Calculated properties

thermal ALD of CoSi on Co/Si-terminated CoSi(100) from Co(acac)2, then SiHCl3, then H2, doses: 10 Pa for 2 s then 100 Pa for 10 s then 100 Pa for 10 s, with 5 s purges, acac: acetylacetonate | a mean-field microkinetic model on rev-vdW-DF2 (worse than guessing on published processes) (remark: this model missed its lab check; growth from the precursor alone may be false; the model has no sink for the precursor's carbon, so any that stays limits growth; some by-products' volatility is assumed; no growth of CoSi, with solid SiO2 favoured; that may be false, as this functional puts deposition too far uphill; not yet steady) | net Co growth per cycle (100 °C) 0.023 atoms/nm² | net Si growth per cycle (100 °C) 0.023 atoms/nm²
the (311) twin boundary in rutile TiO2 | DFT (r2SCAN) (remark: not checked against measurements) | work of cleaving the perfect crystal on the boundary's planes 2.23 J/m²